Computed values

Calculations on V4PbSiN2 (P2/m, monoclinic) with DFT-PBEsol yield an average V-site bond length (3 nearest neighbors) of 1.994 Å.